Simulation summary

Crystal; Symmetry; System; Functional; Energy difference ΔE with respect to the unstrained lattice [meV atom⁻¹]; Mean in-plane stress (negative in compression) [GPa]
ZnTiIr2; Fm-3m; -1.6% biaxial strain in the (111) plane; PET-OMAD-S (machine-learned potential); 10.88; -8.081